hydroxylated β-Ga₂O₃(010) with a terminal-OH coverage of 5.8 per nm² and a bridging-OH coverage of 5.8 per nm², reaction O-H* + GaMe3 → O-GaMe2* + CH4 (first ligand exchange), 1.37 nm² surface cell | RPBE//r2SCAN+rVV10 (remark: r2SCAN+rVV10 missed its lab check on barriers) | activation barrier (from the adsorbed state): 0.88 eV | transition-state energy (relative to the separated reactants): 0.99 eV | reverse barrier (from the adsorbed products): 1.72 eV | overall barrier (largest rise from any state to a later one, desorption included): 0.99 eV
monoclinic HfO₂ in P2₁/c, No. 14, complex formed by a carbon atom occupying an oxygen lattice site and an interstitial lithium atom, lowest-energy structure taken separately for each charge | HSE06 (remark: not checked against measurements) | change in formation energy at a hydrostatic volume change of -1.5% (charge +1, Fermi level at the valence band top): 181 meV | change in formation energy at a hydrostatic volume change of +1.5% (charge +1, Fermi level at the valence band top): -200 meV | change in formation energy at -2% biaxial strain in the (001) plane (charge +1, Fermi level at the valence band top): -4 meV | change in formation energy at +2% biaxial strain in the (001) plane (charge +1, Fermi level at the valence band top): -121 meV | change in formation energy at -1% strain under uniaxial stress along [100] (charge +1, Fermi level at the valence band top): -28 meV | change in formation energy at +1% strain under uniaxial stress along [100] (charge +1, Fermi level at the valence band top): 26 meV
reaction Mo(CH2CHCH2)Cp(CO)2* → Mo(CH2CHCH)Cp(CO)2* + H* on Mo(110) | harmonic transition-state theory on rev-vdW-DF2 (remark: this method missed its lab check on barriers; it probably has a faster way to split) | log10 of the forward rate constant in s⁻¹ (200 °C): 6.5 | log10 of the forward rate constant in s⁻¹ (300 °C): 7.8 | log10 of the forward rate constant in s⁻¹ (400 °C): 8.8 | log10 of the backward rate constant in s⁻¹ (300 °C, per site at unit coverages): -3.0 | log10 of the reaction probability per collision from the gas (300 °C): 0.0
a 6-atom Ru cluster on bare TiN(111), ending in Ti, lowest form found, unreacted with the surface | RPBE (remark: the same calculation in r2SCAN+rVV10 missed its lab check; a much lower form may have been missed; a larger cell may hold a lower, longer shape; the slab's magnetism may be an artefact) | energy per atom relative to the bulk metal: 0.08 eV | binding energy per atom against free atoms (positive if bound): 5.90 eV | energy to split into adsorbed clusters of 4 and 2 atoms: -0.27 eV | energy to split into adsorbed clusters of 3 and 3 atoms: -0.40 eV
bixbyite In2O3 in Ia-3, Zn on In's site next to interstitial H, charge +1, spin 1/2, on the In site with 6 O at a mean 2.19 Å, about C1 symmetry, nucleus: In with 6 O at 2.13 to 2.29 Å, 4.79 Å from the atom with the most spin | r2SCAN on HSE06 geometries (remark: the isotropic part lacks core polarization) | isotropic ¹¹⁵In hyperfine coupling a: -69.0 MHz | axial ¹¹⁵In hyperfine coupling b (A∥ = a + 2b): 2.05 MHz
dissociative electron attachment to gas-phase Zn(SH)₂ producing Zn(SH)⁻ and SH | r2SCAN-D4//ωB97X-D3(BJ) (remark: not checked against measurements) | thermochemical threshold energy at 0 K: 1.87 eV
gas-phase ion-pair formation e⁻ + ZrEt → Zr⁺ + C2H5⁻ + e⁻ | ωB97M-V//ωB97X-D3(BJ) (remark: not checked against measurements; a ground state's spin is unsure; an atom's spin-orbit lowering may be too small) | thermochemical threshold energy at 0 K: 9.14 eV
fcc Cu, (111) single crystal, transport along [101̄], fully diffuse surface scattering (p = 0) | r2SCAN + a Boltzmann size-effect model (remark: not checked against measurements) | square-wire resistivity at 295 K (5 nm wide): 10.9 μΩ cm | square-wire resistivity at 295 K (10 nm wide): 6.54 μΩ cm | square-wire resistivity at 295 K (20 nm wide): 4.23 μΩ cm
SiO₂(101) (α-cristobalite) with a surface hydroxyl density of 4.9 nm⁻² in the form of single silanols, etch step (*CH2)(*O)2SiF + HCl(g) → (*O)2SiClF + *CH3 (HCl breaking the Si-C back bond; CH2 in place of one of the site's O neighbours), 1.63 nm² surface cell | r2SCAN+rVV10 (remark: not checked against measurements) | adsorption energy before reaction (negative if bound): -0.48 eV | reaction energy (from the separated reactants to the product): 0.17 eV
substitutional silver on an titanium site in a-Ti₃₈B₂₅N₃₇, avg. over sites | r2SCAN (remark: not checked against measurements; a learned potential made the glass; only 2 sites gave a value; sites were chosen for an easy hop of the host's atom) | binding energy to a neighbouring Ti vacancy (positive if they attract): 0.40 eV
gas-phase reaction Al(CH3CH(CH2)CH3)2(EtCp) → Al(CH3CH(CH2)CH3)(EtCp)(CH3) + CH3CHCH2 | transition-state theory on CCSD(T)//PBE0-D3(BJ) with Lindemann falloff (remark: the same calculation in ωB97M-V missed its lab check on main-group rates; a bond opens before this saddle, over an unknown barrier) | log10 of an upper bound on the rate constant in s⁻¹ (300 °C, in 100 Pa of N2): -3.9
amorphous TiO2 with 4.1 OH per nm², tricarbonyl(trimethylenemethane)ruthenium adsorbed on a full inhibitor layer of acetic acid (bound by AcOH + OH* → C2H3O2* + H2O; 4.1 per nm²), less one molecule per cell,, 1.46 nm² cell, gas at 10 Pa | transition-state theory on ωB97M-V//r2SCAN+rVV10 (remark: not checked against measurements; one patch of a glass that a learned potential made; with estimated vibrations) | log10 of the equilibrium fractional coverage by the intact molecule, ignoring reactions (250 °C): -6.5